DFT-r2SCAN run on CaLaZnAl in F-43m finished: nearest neighbours (Ca–Al) = 3.25 Å, nearest neighbours (Ca–Zn) = 3.25 Å, nearest neighbours (La–Zn) = 3.25 Å
DFT-r2SCAN run on Pd7GeSb2 in I4/mmm finished: nearest neighbours (Pd–Sb) = 2.67 Å, nearest neighbours (Pd–Ge) = 2.75 Å, nearest neighbours (Pd–Pd) = 2.75 Å
r2SCAN+rVV10 run on monoclinic N₂H₈S₂O₈ in P2₁/c, #14 finished: nearest neighbours (N–H) = 1.02 Å, nearest neighbours (S–O) = 1.44 Å, nearest neighbours (O–O) = 1.49 Å
DFT-r2SCAN run on tetragonal AlIn₂Au₄Sr₂ in I4/mmm, #139 finished: nearest neighbours (Au–Al) = 2.54 Å, nearest neighbours (In–Al) = 2.85 Å, nearest neighbours (Sr–Au) = 3.32 Å
DFT-r2SCAN run on orthorhombic InZn₅Zr₆ in Immm, #71 finished: nearest neighbours (Zr–Zn) = 2.86 Å, nearest neighbours (Zr–In) = 2.97 Å
DFT-r2SCAN run on monoclinic Pu₂AgLiSe₄ in P2/m, #10 finished: nearest neighbours (Li–Se) = 2.88 Å, nearest neighbours (Pu–Se) = 2.90 Å, nearest neighbours (Ag–Se) = 2.91 Å
r2SCAN+rVV10 run on triclinic C₇H₃AsF₈N₄S₃ in P1̄, #2 finished: nearest neighbours (C–H) = 1.08 Å, nearest neighbours (C–N) = 1.32 Å, nearest neighbours (C–F) = 1.34 Å, nearest neighbours (C–C) = 1.38 Å, nearest neighbours (N–S) = 1.53 Å, nearest neighbours (As–F) = 1.73 Å
DFT-r2SCAN run on tetragonal AgGdS₂ in P4₁2₁2, #92 finished: nearest neighbours (Ag–S) = 2.49 Å, nearest neighbours (Gd–S) = 2.76 Å